Calculated properties

Calculations on Mn at the Σ17 (530)[001] symmetrical tilt grain boundary in body-centred cubic Mo (one solute per 0.87 nm² of boundary area) with GGA-PBEsol (remark: the same calculation in r2SCAN missed its lab check) yield a segregation energy from a substitutional site in bulk Mo (negative if bound) (most stable site) of -0.66 eV.